Calculated properties

CuNiVO4 (Imma, orthorhombic)
functional: r2SCAN+rVV10
formation energy: -1.8 eV/atom

PdAlTe2 (R-3m, rhombohedral)
functional: r2SCAN+rVV10
formation energy: -0.4 eV/atom

YFe11Si (Imm2, orthorhombic)
functional: r²SCAN
formation energy: -0.1 eV/atom

molybdic anhydride (MoO3) (P63cm, hexagonal)
functional: r²SCAN
formation energy: -2.1 eV/atom
observed: MoO3 (Pnma): formation enthalpy -180 kcal/mol